Calculated properties

clean InN(0001)-(2×2) surface with In adatoms, reaction B(C2H5)3(g) → B(C2H5)2* + C2H5* (dissociative adsorption; B(C2H5)2 goes to the In adatom and C2H5 to the In rest atom) at an adatom and the nearest rest atom (bare In and bare In), surface cell area 1.30 nm² / r2SCAN+rVV10 / d(B–In) at the TS (bond formed): 2.48 Å / d(C–In) at the TS (bond formed): 2.33 Å / transition-state interatomic distance of the B–C bond broken in the reaction: 2.02 Å / lower bound on the imaginary frequency of the transition state: 403 cm⁻¹